Crystal  Symmetry  System  Functional  Remark  Result
bare (010) surface of NiSi (space group Pnma, b < a and b < c)  -  surface Ni atom (bonded to 6 Si, and to Zn of the adsorbate; 1.4 Å below the adsorbate-free surface's top heavy atom) beside reacted ZnEt2 (split into C2H5Zn (on Ni and Si) and C2H5 (on Si)), surface concentration Γ = 0.44 nm⁻²  r2SCAN ΔSCF on r2SCAN+rVV10 geometries  its lab check passed, but had no case like this; the thin slab distorts; the surface is metastable, as it has a lower form; other products may be lower  Ni 2p3/2 relative binding energy (substrate line set to zero) -0.30 eV; Ni 2p3/2 core-level shift excluding final-state screening, relative to the same line of the substrate -0.24 eV; screening component of the substrate-referenced nickel 2p3/2 binding-energy shift -0.06 eV
isolated slab with 6 metal-atom layers built from bulk P42/nmc HfO2 in the (110) orientation  -  indexing cell 3.6 × 3.6 × 5.2 Å, surface cell 1×2, adsorbates: none, symmetry: constrained  r2SCAN+rVV10  not checked against measurements  ΔE_bulk of the parent phase relative to the m-phase (P21/c) 127.8 meV per cation
gas-phase proton-transfer reaction GeCl4 + CH3OH → GeCl3OCH3 + HCl  -  -  transition-state theory with Eckart tunneling on ωB97M-V//ωB97X-D3(BJ)  this method missed its lab check on rates  log10 of the per-collision reaction probability at 100 °C in the high-pressure limit -14.3; log10 of the per-collision reaction probability at 200 °C in the high-pressure limit -12.3; log10 of the per-collision reaction probability at 300 °C in the high-pressure limit -11.0; log10 of the per-collision reaction probability at 400 °C in the high-pressure limit -10.0
InGaZnO4  P2/m  Sb on Ga's site, Ga and Zn ordered in rows, charge +1, spin 1/2, about Cs symmetry, nucleus: In with 6 O at 2.15 to 2.27 Å, 3.78 Å from the atom with the most spin  HSE06  this charge is never the stable one; the isotropic part lacks core polarization  smallest-magnitude principal component of the indium-115 hyperfine interaction 64.5 MHz; intermediate-magnitude principal value of the ¹¹⁵In hyperfine tensor 64.9 MHz; A(¹¹⁵In) principal value (largest in magnitude) 72.0 MHz
bare Ru(0001) slab  -  surface Ru atom (bonded to 9 Ru, and to I of the adsorbate; level with the adsorbate-free surface's top heavy atom; one of 3 alike) beside intact adsorbed EtI, surface concentration Γ = 0.99 nm⁻²  r2SCAN on r2SCAN+rVV10 geometries  at best metastable, as a reacted form is lower  Bader effective charge of ruthenium in the ground state -0.04 e; net Bader charge of the core-ionized ruthenium atom, core-hole charge included -0.31 e; max–min spread in initial-state Ru 3d5/2 chemical shifts among like atoms 0.08 eV
the bcc Mo(110) / 9 atomic planes of O-terminated monoclinic MoO2(010) / bcc Mo(110) junction  -  listed from the bottom up, matched at 12:3:12 surface cells, strained by up to 2.8%, each crystal's close-packed rows turned from the last one's by 12° then 12°  r²SCAN  an idealized interface; a layer is distorted or partly rebuilt; a lower structure may exist  interface spacing between the bottom Mo and MoO2 1.39 angstrom; shortest Mo-O distance across the bottom MoO2/Mo interface 1.98 angstrom; shortest Mo-Mo distance (between the lower Mo and the MoO2) 2.60 Å
amorphous SiO2 film on amorphous InGaZnO4  -  model's 9 In atoms bonded to six O in the amorphous InGaZnO4 in a stack  PBEsol on HSE06 geometries  atoms' shifts narrowly missed their lab check; one small model of the interface  average In 3d binding-energy shift in the initial-state approximation, referenced to the mean of the indium atoms inside the amorphous InGaZnO4 0.10 eV; minimum initial-state ΔBE(In 3d) vs. mean line in the a-InGaZnO4 interior -0.32 eV; upper end of the range of initial-state In 3d binding-energy shifts from the average line inside the a-InGaZnO4 0.71 eV
nickel boride Ni2B  I4/mcm  (111) surface orientation, in-plane transport direction orthogonal to [10-1], no grain boundaries, purely diffuse surface scattering  r2SCAN + a Boltzmann size-effect model  not checked against measurements; its bulk resistivity comes from a calculation that missed its lab check  film resistivity ρ at t = 5 nm, T = 295 K 19.7 uOhm cm; film resistivity ρ at t = 10 nm, T = 295 K 14.3 uOhm cm; film resistivity ρ at t = 20 nm, T = 295 K 11.5 uOhm cm
HBr* → Br* + H* on Si-terminated Mo3Si(110)  -  -  harmonic transition-state theory on rev-vdW-DF2  this method missed its lab check on barriers  log10 k_fwd (s⁻¹) at 200 °C 12.6; log10 k_fwd (s⁻¹) at 300 °C 12.5; log10 k_fwd (s⁻¹) at 400 °C 12.5; log10 of the backward rate constant in site⁻¹ s⁻¹ at 300 °C and unit coverages 4.8; reactive sticking coefficient at 300 °C (log10) -0.1
Si(100)-(2×1):H (one H on each dimer atom) with 3.4 H per nm² replaced by F  -  1.18 nm² slab cell  r2SCAN+rVV10  -  average Bader charge on added F atoms coordinated to 1 Si -0.88 e; average F-Si distance for added F with 1 bonded Si neighbors 1.609 angstrom
gas-phase dissociative electron attachment e⁻ + SiH2Me → SiH2 + CH3⁻  -  -  ωB97M-V//ωB97X-D3(BJ)  not checked against measurements  thermochemical threshold Eth(0 K) 2.61 eV
amorphous SiOₓ with x = 1.75 (modelled as Si40O70)  -  one H2O molecule  transition-state theory on PBE0-D3(BJ) on r2SCAN+rVV10 geometries  not checked against measurements; the glass is a bond-switching model; uncertain by an order of magnitude or more; a real film may be far more permeable  log10 P (P in mol m⁻¹ s⁻¹ Pa⁻¹, dilute gas, 200 °C, median of 5 cells) -20.4; log10 P (P in mol m⁻¹ s⁻¹ Pa⁻¹, dilute gas, 400 °C, median of 5 cells) -18.8; log10 P (P in mol m⁻¹ s⁻¹ Pa⁻¹, dilute gas, 900 °C, median of 5 cells) -17.1
an extra Ca atom in organosilicate glass (SiCOH) with CH2 as a quarter of its bridges  -  charge 0, mean over cells' lowest sites  HSE06 on r2SCAN geometries  not checked against measurements; the glass is a bond-switching model  solution energy (atomic Ca reference) -1.58 eV
dissociative electron capture by gaseous SiOI to give SiO⁻ and atomic iodine  -  -  B2GP-PLYP-D3(BJ)//ωB97X-D3(BJ)  not checked against measurements  thermochemical threshold Eth(0 K) 0.52 eV
ZrBe5 intermetallic  P6/mmm  r²SCAN geometry  PBEsol + Boltzmann transport with a constant mean free path  the same calculation in r2SCAN missed its lab check  ordinary RH (B ∥ a, B → 0, 295 K) 7.37 ×10⁻¹⁰ m³/C; low-field ordinary Hall coeff. (295 K, B ∥ c, n-type negative) 8.90 ×10⁻¹⁰ m³/C; ordinary Hall effect (OHE) coefficient averaged over orientations at 295 K (weak field, negative for electrons) 7.88 ×10⁻¹⁰ m³/C
antiphase boundary in CsCl-type RhAl (plane (3 1 0), displacement 1/2[1 -1 1])  -  -  r²SCAN  -  area-normalized excess volume 0.26 angstrom; minimum Al-Al internuclear distance 2.79 angstrom; shortest Al–Rh interatomic distance 2.45 angstrom; minimum Rh-Rh internuclear distance 2.83 angstrom